When cubic TaFe$_{4}$Co in No. 216 is calculated with r²SCAN, the colour CIELAB (L*) is 82, the colour CIELAB (a*) is -4, the colour CIELAB (b*) is 8 and the colour CIELAB (C*) is 9.

When Sc5CoZn4 in P4/mmm is calculated with r²SCAN, the colour CIELAB (L*) is 73, the colour CIELAB (a*) is 1, the colour CIELAB (b*) is -1 and the colour CIELAB (C*) is 1.

We ran r²SCAN on tetragonal Hf$_{2}$TiIn in No. 139 and found that its colour CIELAB (L*) is 79, its colour CIELAB (a*) is -1, its colour CIELAB (b*) is 4 and its colour CIELAB (C*) is 5.

When LaCuAl2 in Cmcm is calculated with r²SCAN, the colour CIELAB (L*) is 76, the colour CIELAB (a*) is 1, the colour CIELAB (b*) is -1 and the colour CIELAB (C*) is 2.

We ran r²SCAN on tetragonal HfVPt$_{6}$ in No. 123 and found that its colour CIELAB (L*) is 81, its colour CIELAB (a*) is -1, its colour CIELAB (b*) is -1 and its colour CIELAB (C*) is 1.

When orthorhombic ordered Hf$_{0.5}$Zr$_{2.5}$Al in No. 55 is calculated with r²SCAN, the colour CIELAB (L*) is 80, the colour CIELAB (a*) is -3, the colour CIELAB (b*) is -1 and the colour CIELAB (C*) is 3.

When tetragonal YbOs$_{2}$P$_{2}$ in No. 139 is calculated with r²SCAN, the colour CIELAB (L*) is 69, the colour CIELAB (a*) is 0.00, the colour CIELAB (b*) is -3 and the colour CIELAB (C*) is 3.

When tetragonal MgHf$_{2}$Ga$_{9}$ in No. 123 is calculated with r²SCAN, the colour CIELAB (L*) is 86, the colour CIELAB (a*) is 1, the colour CIELAB (b*) is -1 and the colour CIELAB (C*) is 1.

When hexagonal Zr$_{6}$PTe$_{2}$ in No. 189 is calculated with r²SCAN, the colour CIELAB (L*) is 82, the colour CIELAB (a*) is -3, the colour CIELAB (b*) is 11 and the colour CIELAB (C*) is 12.

When tetragonal Ti$_{4}$NbAl$_{3}$ in No. 123 is calculated with r²SCAN, the colour CIELAB (L*) is 81, the colour CIELAB (a*) is 1, the colour CIELAB (b*) is 4 and the colour CIELAB (C*) is 4.

When trigonal Cs$_{3}$Hg$_{2}$SnBr$_{9}$ in No. 164 is calculated with r2SCAN+rVV10, the colour CIELAB (L*) is 36, the colour CIELAB (a*) is -2, the colour CIELAB (b*) is -14 and the colour CIELAB (C*) is 14.

When rhombohedral Nb$_{3}$V$_{8}$Ru in No. 160 is calculated with r²SCAN, the colour CIELAB (L*) is 83, the colour CIELAB (a*) is -1, the colour CIELAB (b*) is 5 and the colour CIELAB (C*) is 5.